DFT results

amorphous SiO₂ surface with an OH density of 4.1 nm⁻², tetrakis(ethylmethylamido)hafnium adsorbed on a full inhibitor layer of butylphosphonic acid (bound by BuPO3H2 + OH* → PC4H10O3* + H2O; 3.4 per nm²), supercell area of 1.45 nm²; transition-state theory on rev-vdW-DF2//r2SCAN+rVV10 (remark: not checked against measurements; one patch of a glass that a learned potential made; the slab has a lower form; with estimated vibrations); Arrhenius activation energy of molecular desorption (250 °C): 0.78 eV; log10 of the rate constant of molecular desorption in s⁻¹ (150 °C): 11.1; log10 of the rate constant of molecular desorption in s⁻¹ (250 °C): 12.9